First-principles data

compound & symmetry & case & theory & remark & result \\
\hline
Si$_3$Ge (space group P-4m2) in which S replaces 2.08% of the Si atoms (7.5×10²⁰ cm⁻³) & - & chemically ordered alloy, neutral supercell dopants, site coordinated by 2 Si + 2 Ge, host r2SCAN lattice constants, mm2 site symmetry & r²SCAN & not checked against measurements; another form is close in energy, and other methods may prefer it & mean nearest-neighbor distance of S 2.498 Å; shortest nearest-neighbor distance of S 2.391 Å; longest nearest-neighbor distance of S 2.605 Å; displacement of S from the lattice site 0.07 Å; mean nearest-neighbor distance of the replaced atom in the undoped host 2.379 Å; mean linear lattice strain if the cell were freed 0.014 % \\
Rh at the coincidence interface of Cu(111) with N-terminated TiN(111) & - & most stable site, one solute atom per 0.66 nm², matched at 4:3 surface cells, rotated by 30°, TiN strained by -2.4% and -2.4% & r²SCAN & an idealized interface, with no sites tried inside the TiN & shortest Rh-Cu distance from the solute 2.55 Å; Bader charge of the Rh solute -0.41 e; Hirshfeld magnetic moment of the Rh solute 0.00 μB; Voronoi volume of the Rh solute 11.9 Å³ \\
atomic H adsorbed on Al/Co-terminated CoAl(110) precovered with 6.6 CH3 per nm² & - & 0.91 nm² cell & rev-vdW-DF2 & - & net Bader charge on the adsorbate -0.48 e; work function change on adsorption -0.09 eV; highest harmonic wavenumber of the adsorbate 1153 cm-1 \\
capacitor at V = 0 (film: wurtzite AlN (0001), both electrodes: TiN (111) with Ti termination) & - & 8 cation planes thick, rock-salt TiN strained to fit the film, abrupt single-domain model, with 1 N added for each outermost cation at its top interface, polarized away from the top interface & LDA on r2SCAN+rVV10 geometries & not checked against measurements; an electrode reconstructed; sensitive to spin in the reference capacitor & shift of the top interface's electron barrier from the stoichiometric interface's 1.54 eV \\
supported Re6 cluster on low-cristobalite SiO$_2$(101) covered with OSiMe3 at 2.4 groups/nm² and OH at 2.4 groups/nm² & - & lowest-energy structure found, unreacted with the surface & r2SCAN+rVV10 & this method missed its lab check; may include a change of the surface itself; an atom lies within the surface; rests on an intact structure that is metastable against reacting with the surface & energy per atom relative to the bulk metal 3.51 eV; binding energy per atom against free atoms (positive if bound) 4.45 eV; energy to split into adsorbed clusters of 4 and 2 atoms 7.70 eV; energy to split into adsorbed clusters of 3 and 3 atoms 9.02 eV \\
α-Al$_2$O$_3$ & - & H interstitial complexed with a Mg-for-Al substitution, net magnetization 2 μB (q = +2), 1 μB (q = +1) & HSE06 & it has rearranged away from the named sites; one charge is never the lowest (negative U); from an extrapolated curve; such barriers missed their lab check, and real ones can be far lower & Marcus capture barrier (hole capture at charge +1) 0.11 eV \\
the reaction CH3CH2CH2CH* → CH3CH2CH2C* + H* on Al/Cu-terminated η2-CuAl(001) (axes b < c < a) & - & - & RPBE//rev-vdW-DF2 & not checked against measurements & reaction energy (each species adsorbed separately) 0.67 eV \\
ZnO (P63mc) with Ge on 2.78% of the Zn sites (1.2×10²¹ cm⁻³) & - & periodic array of neutral dopants, at the undoped r2SCAN lattice, site symmetry 3m, no spin-orbit coupling & TASK on r2SCAN geometries & not checked against measurements; another form is close in energy, and other methods may prefer it & shift of the valence band edge on doping (aligned at the host's cores) -0.019 eV; spectral weight kept by the valence band edge 87 %; share of the valence band edge on Ge 0.0 %; shift of the conduction band edge on doping (aligned at the host's cores) -0.285 eV; spectral weight kept by the conduction band edge 94 %; share of the conduction band edge on Ge 4.6 % \\
bond cleavage in adsorbed CH$_3$CH$_2$CH$_2$ yielding CH$_3$CHCH$_2$* + H* on the Mo/Si termination of tetragonal MoSi$_2$(110) & - & - & harmonic transition-state theory on optB88-vdW//rev-vdW-DF2 & the same calculation in rev-vdW-DF2 missed its lab check on barriers & log10 of the forward rate constant in s⁻¹ (200 °C) 4.1; log10 of the forward rate constant in s⁻¹ (300 °C) 5.9; log10 of the forward rate constant in s⁻¹ (400 °C) 7.1; log10 of the backward rate constant in s⁻¹ (300 °C, per site at unit coverages) 5.1 \\
CH$_3$CH$_2$OH(ads) → CH$_2$CH$_2$OH(ads) + H(ads) on Me-amd-precovered (2.5 nm⁻²) Ir(111) & - & 1.61 nm² cell, Me-amd: N,N'-dimethylacetamidinate & rev-vdW-DF2 & not checked against measurements & reaction energy (each species adsorbed separately) 0.17 eV \\
interstitial fluorine beneath the stepped Mo(321) surface & - & weakest-bound F at 10.8 atoms/nm² (6/cell), most stable subsurface site at depth ≤ 2.15 Å, others still adsorbed & rev-vdW-DF2 & this method missed its lab check on pure metals & energy relative to F on the surface 4.73 eV \\
Cd & P63/mmc & (10-10) surface, 15.4 Å slab, cut between atomic planes 1.71 Å apart, reconstructed in a cell of 2.96 × 11.61 Å, for the Cd atom 0.79 Å below the outermost atom & r²SCAN & may depend on the slab's thickness & Bader charge 0.01 e; shortest Cd-Cd distance 2.961 Å \\
initially clean MgO(100) with 11.4 nm⁻² O exchanged for S & - & simulation cell with a 1.41 nm² cross-section parallel to the surface & r2SCAN+rVV10 & a rebuilt layer, which a real surface needn't reach; the slab may be too thin & mean Bader charge (added S bonded to 5 Mg, with at least one of those over 0.6 Å above it) -1.70 e; mean S-Mg bond length (added S bonded to 5 Mg, with at least one of those over 0.6 Å above it) 2.516 Å \\
solid Gd(C10H10F7O2)3(bipy) (C10H10F7O2 has SMILES CC(C)(C)C(=O)C=C([O-])C(F)(F)C(F)(F)C(F)(F)F) & - & molecular crystal, space group P21/c, Z = 4 in the primitive cell, hypothetical structure based on the Dy analogue & rev-vdW-DF2 & - & density 1.723 g/cm³; lattice constant along the unique axis 20.434 Å \\
Zn and Si co-doped wurtzite GaN (16.7% and 16.7% of cation sites, respectively) & - & (0001) thin film, in-plane biaxial strain -2%, one Ga$_{32}$Zn$_8$Si$_8$N$_{48}$ quasirandom supercell, homogeneous ferroelectric switching along the path through the planar h-BN-like configuration & r²SCAN & not checked against measurements & switching barrier 624.2 meV per formula unit; energy of the reversed state relative to the start, with the dopants left in place 2.1 meV per formula unit; spontaneous polarization (half the charge switched along c) 144.7 μC/cm² \\
HCl attack on a Sc(OH)$_2$(H$_2$O)-NHSc(OH)$_2$(H$_2$O) cluster representing ScN with Sc–N bond rupture in aqueous medium & - & 3 more waters included explicitly, 1 mol dm⁻³ etchant with its components already associated, metal first takes up the new ligand & ωB97M-V/SMD//B3LYP-D4 & this method missed its lab check; the change with temperature is unreliable; the metal has fewer neighbors than in many solids, so may react far more easily than its film; the metal may hold too few waters; ωB97M-V's barriers on metals are below measured ones; forms with a further bridge, which can be much lower, were left out & log10 of the Eyring rate per bond in s⁻¹ (80 °C, 1 mol/L of preassociated etchant) 2.3 \\
Si(110) surface with all other sites capped by H & - & band of the antisymmetric deformation of SnH3 bonded to Si (2 modes per cell) at the reacting site after the step SnH4(g) → SnH3* + H* (at two bonded surface atoms (bare Si and bare Si)), cell covering 1.3 square nanometres & PBEsol & not checked against measurements; the product may have lower forms; rough, from few k-points & infrared intensity (per cell, summed over both in-plane directions) 130 km/mol \\
adsorbed TiF$_4$ reacting with adsorbed H to give adsorbed TiF$_3$ plus adsorbed HF on the Al-terminated (110) surface of Al$_3$Ti precovered with 17.1 H per nm² & - & 1.4 nm² of surface per periodic cell & r2SCAN+rVV10//rev-vdW-DF2 & the same calculation in rev-vdW-DF2 missed its lab check on clean surfaces' barriers; the layer rearranges into a higher form than its reference, and a lower one may exist; the search may have missed a lower arrangement of the layer; the barrier may be too low, as DFT didn't follow the whole path; a lower path may have been missed; a lower minimum lies just before the saddle; only an estimate, as no saddle converged & activation barrier from the separately adsorbed reactants 1.58 eV \\
TiSi$_2$ & Cmcm, orthorhombic & Pt diffusing by the vacancy mechanism, substituting for Ti, with an Ti vacancy partner, cell setting a < c < b & optB86b-vdW on r2SCAN geometries & not checked against measurements & solute-vacancy binding energy (positive if they attract) 0.30 eV \\
amorphous Si$_{28}$B$_6$P$_4$O$_{75}$ (BPSG, 3 B : 2 P : 14 Si) & - & reaction P=O + H2 → P(H)-OH of one molecule with one P=O bond, lowest among the bonds of this kind examined & PBE0-D3(BJ) on r2SCAN+rVV10 geometries & barely checked against measurements; the glass is a bond-switching model; probably about 0.2 eV too low, to judge by coupled cluster on molecules & transition-state energy (relative to the free gas and the empty glass) 1.41 eV \\
dissociation of adsorbed H$_2$O into adsorbed OH and adsorbed H on Si-terminated MnP-type RhSi(011) (axes b < a < c) precovered with 12.6 Si atoms/nm² & - & 1.58 nm² of surface per periodic cell & r2SCAN+rVV10//rev-vdW-DF2 & not checked against measurements; the surface itself rearranges; the layer rearranges into a higher form than its reference, and a lower one may exist; the search may have missed a lower arrangement of the layer & reaction energy (each species adsorbed separately) -1.18 eV \\
O vacancy near the amorphous ZrO$_2$/amorphous SiO$_2$ interface & - & 5.7 Å deep in the a-ZrO$_2$ layer measured from interface 2, bonded to 3 Zr & HSE06 & one site in one model; this method missed its lab check & effective correlation energy U (charge 0) 1.14 eV; effective correlation energy U (charge -1) 0.12 eV \\
gaseous PtHMe(cod)⁻ & - & doublet, anion of: (1,5-cyclooctadiene)hydrido(methyl)platinum & ωB97X-D3(BJ) & the ion is at best metastable & zero-point energy 6.100 eV \\
B_Ti in TiSi(210) (Si/Ti-terminated, site depth 0.8 Å) & - & axes b < c < a, B relaxes off the site & RPBE on rescaled rev-vdW-DF2 geometries & the same calculation in rev-vdW-DF2 missed its lab check on pure metals & substitution energy (B taken from gaseous BH3 minus 3/2 H2, Ti returned to solid Ti) 2.31 eV; segregation energy (from the like site 5.1 Å deep, negative if this site is favored) -0.60 eV \\